Formula & Space group & Method & Remark & Top optical phonon [cm-1] \\
\hline
Nb₃Hg & #223 & HISS & without LO-TO splitting & 195 \\